Simulation summary

We ran DFT-HSE06 on UCo4Sn (F-43m) (+1% uniaxial strain along [111]) and found that its computed band gap is 0.0 eV.
We ran HSE06+D3 on C10H9N3 (No. 2) and found that its computed band gap is 3.6 eV.
We ran HSEsol on Zr3Br2Cl4 (No. 156) and found that its computed band gap is 1.0 eV.
When CuCr2S4 (Fd-3m) (started as I41/amd) is calculated with DFT-PBEsol, the density of states within about 0.4 eV of the Fermi level is 0.433 states/eV per atom and the largest spin moment on one atom is 2.627 μB.
We ran DFT-PBEsol on ordered TlGaSe1.5S0.5 (No. 42) and found that its volume is 25 Å³/atom.
When Nb2Ti3Cu4 (No. 164) (constrained to the Nb2Ti3Mo4 lattice) is calculated with DFT-PBEsol, the density of states within about 0.2 eV of the Fermi level is 1.514 states/eV per atom, the elastic constant C11 is 139.6 GPa, the elastic constant C12 is 97.38 GPa, the elastic constant C13 is 79.08 GPa, the elastic constant C33 is 162.5 GPa and the elastic constant C44 is 18.00 GPa.
We ran r2SCAN+rVV10 on VMo2Se4Te2 (No. 156) and found that its volume is 23 Å³/atom.
We ran optB86b-vdW on Ti3TaTl2C2 (No. 156) (at 3 GPa) and found that its density of states within about 0.2 eV of the Fermi level is 0.378 states/eV per atom.